interstitial hydrogen in amorphous indium tin oxide (In:Sn = 5:1), mean over samples / HISS + transition-state theory with r²SCAN prefactors (remark: a learned potential made the glass; the activation energy is too high, to judge by measurements on In-Ga-Zn oxides) / log10 defect diffusivity (cm²/s), 100 °C, E<sub>F</sub> at conduction band minimum, trapping at q = -1: -20.5 / log10 defect diffusivity (cm²/s), 200 °C, E<sub>F</sub> at conduction band minimum, trapping at q = -1: -16.4 / log10 defect diffusivity (cm²/s), 300 °C, E<sub>F</sub> at conduction band minimum, trapping at q = -1: -13.8 / log10 defect diffusivity (cm²/s), 400 °C, E<sub>F</sub> at conduction band minimum, trapping at q = -1: -11.9
interstitial hydrogen in amorphous indium hafnium oxide (In:Hf = 5:1), mean over samples / HSE06 (relaxed in HSE06) + transition-state theory with r²SCAN prefactors (remark: a learned potential made the glass; the activation energy is too high, to judge by measurements on In-Ga-Zn oxides) / base-10 logarithm of the defect diffusivity in cm²/s at 100 °C in the +1 charge state: -18.0 / base-10 logarithm of the defect diffusivity in cm²/s at 200 °C in the +1 charge state: -14.4 / base-10 logarithm of the defect diffusivity in cm²/s at 300 °C in the +1 charge state: -12.1 / base-10 logarithm of the defect diffusivity in cm²/s at 400 °C in the +1 charge state: -10.4
interstitial H in amorphous In-Ga-Zn oxide (In:Ga:Zn = 2:2:1), 168-atom sample no. 6 / r²SCAN + transition-state theory (remark: a learned potential made the glass; the activation energy is too high, to judge by measurements; corrected for the glass's own relaxation) / base-10 logarithm of the defect diffusivity in cm²/s at 100 °C in the +1 charge state: -16.5 / base-10 logarithm of the defect diffusivity in cm²/s at 200 °C in the +1 charge state: -13.5 / base-10 logarithm of the defect diffusivity in cm²/s at 300 °C in the +1 charge state: -11.5 / base-10 logarithm of the defect diffusivity in cm²/s at 400 °C in the +1 charge state: -10.1
H interstitial in 3:1:2 (In:W:Zn) amorphous In-W-Zn oxide, 155-atom model no. 2 / HSE06 (relaxed in HSE06) + transition-state theory with r²SCAN prefactors (remark: a learned potential made the glass; the activation energy is too high, to judge by measurements on In-Ga-Zn oxides) / base-10 logarithm of the defect diffusivity in cm²/s at 100 °C in the +1 charge state: -15.7 / base-10 logarithm of the defect diffusivity in cm²/s at 200 °C in the +1 charge state: -12.8 / base-10 logarithm of the defect diffusivity in cm²/s at 300 °C in the +1 charge state: -10.9 / base-10 logarithm of the defect diffusivity in cm²/s at 400 °C in the +1 charge state: -9.6
V_O in a-In-Zn-O (In:Zn = 1:3), 153-atom model no. 1 / HISS + transition-state theory with r²SCAN prefactors (remark: a learned potential made the glass; not checked against measurements; corrected for the glass's own relaxation) / base-10 logarithm of the defect diffusivity in cm²/s at 100 °C in the +2 charge state: -22.9 / base-10 logarithm of the defect diffusivity in cm²/s at 200 °C in the +2 charge state: -18.3 / base-10 logarithm of the defect diffusivity in cm²/s at 300 °C in the +2 charge state: -15.3 / base-10 logarithm of the defect diffusivity in cm²/s at 400 °C in the +2 charge state: -13.2
H interstitial in amorphous In-Ga-Sn-Zn-O with atomic ratio In:Ga:Sn:Zn = 2:1:1:2, 145-atom model no. 2 / DD-PBE0 + transition-state theory with r²SCAN prefactors (remark: a learned potential made the glass; the activation energy is too high, to judge by measurements on In-Ga-Zn oxides) / base-10 logarithm of the defect diffusivity in cm²/s at 100 °C in the +1 charge state: -18.6 / base-10 logarithm of the defect diffusivity in cm²/s at 200 °C in the +1 charge state: -14.9 / base-10 logarithm of the defect diffusivity in cm²/s at 300 °C in the +1 charge state: -12.5 / base-10 logarithm of the defect diffusivity in cm²/s at 400 °C in the +1 charge state: -10.9
interstitial H in amorphous Ga-Zn oxide (Ga:Zn = 1:1), mean over samples / DD-PBE0 + transition-state theory with r²SCAN prefactors (remark: a learned potential made the glass; the activation energy is too high, to judge by measurements) / base-10 logarithm of the defect diffusivity in cm²/s at 100 °C in the +1 charge state: -17.3 / base-10 logarithm of the defect diffusivity in cm²/s at 200 °C in the +1 charge state: -14.0
interstitial H in amorphous InGaZnO4 of low density (5.53 g/cm³), mean over samples / HSE06 + transition-state theory with r²SCAN prefactors (remark: a learned potential made the glass; the activation energy is too high, to judge by measurements) / base-10 logarithm of the defect diffusivity in cm²/s at 100 °C in the +1 charge state: -18.6
H interstitial in 1:1:2 (In:Ga:Zn) amorphous In-Ga-Zn oxide, 162-atom model no. 5 / HISS + transition-state theory with r²SCAN prefactors (remark: a learned potential made the glass; the activation energy is too high, to judge by measurements) / base-10 logarithm of the defect diffusivity in cm²/s at 100 °C in the +1 charge state: -19.7 / base-10 logarithm of the defect diffusivity in cm²/s at 200 °C in the +1 charge state: -15.8
interstitial hydrogen in amorphous indium silicon oxide (In:Si = 5:1), 155-atom model no. 3 / HISS + transition-state theory with r²SCAN prefactors (remark: a learned potential made the glass; the activation energy is too high, to judge by measurements on In-Ga-Zn oxides) / base-10 logarithm of the defect diffusivity in cm²/s at 100 °C in the +1 charge state: -21.7 / base-10 logarithm of the defect diffusivity in cm²/s at 200 °C in the +1 charge state: -17.5 / base-10 logarithm of the defect diffusivity in cm²/s at 300 °C in the +1 charge state: -14.7 / base-10 logarithm of the defect diffusivity in cm²/s at 400 °C in the +1 charge state: -12.7
H interstitial in 2:1:1 (In:Ga:Zn) amorphous In-Ga-Zn oxide, 171-atom model no. 1 / HISS + transition-state theory with r²SCAN prefactors (remark: a learned potential made the glass; the activation energy is too high, to judge by measurements) / base-10 logarithm of the defect diffusivity in cm²/s at 100 °C in the +1 charge state: -17.2
H interstitial in 5:1:6 (In:Ga:Zn) amorphous In-Ga-Zn oxide, 162-atom model no. 5 / HISS + transition-state theory with r²SCAN prefactors (remark: a learned potential made the glass; the activation energy is too high, to judge by measurements) / base-10 logarithm of the defect diffusivity in cm²/s at 100 °C in the +1 charge state: -16.1
H interstitial in 1:2:1 (In:Ga:Zn) amorphous In-Ga-Zn oxide, 171-atom model no. 6 / DD-PBE0 + transition-state theory with r²SCAN prefactors (remark: a learned potential made the glass; the activation energy is too high, to judge by measurements) / log10 defect diffusivity (cm²/s), 200 °C, E<sub>F</sub> at conduction band minimum, trapping at q = -1: -11.8
interstitial hydrogen in amorphous tin zinc oxide (Sn:Zn = 1:2), 154-atom model no. 6 / HISS + transition-state theory with r²SCAN prefactors (remark: a learned potential made the glass; the activation energy is too high, to judge by measurements on In-Ga-Zn oxides) / base-10 logarithm of the defect diffusivity in cm²/s at 100 °C in the +1 charge state: -17.9 / base-10 logarithm of the defect diffusivity in cm²/s at 200 °C in the +1 charge state: -14.3 / base-10 logarithm of the defect diffusivity in cm²/s at 300 °C in the +1 charge state: -12.0 / base-10 logarithm of the defect diffusivity in cm²/s at 400 °C in the +1 charge state: -10.3
interstitial hydrogen in amorphous indium germanium oxide (In:Ge = 5:1), 155-atom model no. 5 / HSE06 (relaxed in HSE06) + transition-state theory with r²SCAN prefactors (remark: a learned potential made the glass; the activation energy is too high, to judge by measurements on In-Ga-Zn oxides) / base-10 logarithm of the defect diffusivity in cm²/s at 100 °C in the +1 charge state: -17.8 / base-10 logarithm of the defect diffusivity in cm²/s at 200 °C in the +1 charge state: -14.5 / base-10 logarithm of the defect diffusivity in cm²/s at 300 °C in the +1 charge state: -12.4 / base-10 logarithm of the defect diffusivity in cm²/s at 400 °C in the +1 charge state: -10.8
interstitial H in amorphous SnO2, 156-atom sample no. 4 / DD-PBE0 + transition-state theory with r²SCAN prefactors (remark: a learned potential made the glass; the activation energy is too high, to judge by measurements on In-Ga-Zn oxides) / base-10 logarithm of the defect diffusivity in cm²/s at 100 °C in the +1 charge state: -18.0 / base-10 logarithm of the defect diffusivity in cm²/s at 200 °C in the +1 charge state: -14.7 / base-10 logarithm of the defect diffusivity in cm²/s at 300 °C in the +1 charge state: -12.4 / base-10 logarithm of the defect diffusivity in cm²/s at 400 °C in the +1 charge state: -10.8
interstitial hydrogen in amorphous indium gallium oxide (In:Ga = 1:5), 180-atom model no. 3 / DD-PBE0 + transition-state theory with r²SCAN prefactors (remark: a learned potential made the glass; the activation energy is too high, to judge by measurements) / base-10 logarithm of the defect diffusivity in cm²/s at 100 °C in the +1 charge state: -22.1 / base-10 logarithm of the defect diffusivity in cm²/s at 200 °C in the +1 charge state: -17.7 / base-10 logarithm of the defect diffusivity in cm²/s at 300 °C in the +1 charge state: -14.8
interstitial hydrogen in amorphous gallium zinc oxide (Ga:Zn = 1:2), 156-atom model no. 1 / HSE06 + transition-state theory with r²SCAN prefactors (remark: a learned potential made the glass; the activation energy is too high, to judge by measurements) / log10 defect diffusivity (cm²/s), 100 °C, E<sub>F</sub> at conduction band minimum, trapping at q = -1: -17.1 / log10 defect diffusivity (cm²/s), 200 °C, E<sub>F</sub> at conduction band minimum, trapping at q = -1: -13.8 / log10 defect diffusivity (cm²/s), 300 °C, E<sub>F</sub> at conduction band minimum, trapping at q = -1: -11.7 / log10 defect diffusivity (cm²/s), 400 °C, E<sub>F</sub> at conduction band minimum, trapping at q = -1: -10.2